{"formula": "Cr1 S1 Sb1", "sg": "P2_13, No. 198", "xc": "r2SCAN+rVV10", "energy of formation [eV/atom]": -0.49}
{"formula": "Co8 Lu3 Zn1", "sg": "R-3m, No. 166", "xc": "DFT-r2SCAN", "energy of formation [eV/atom]": -0.16}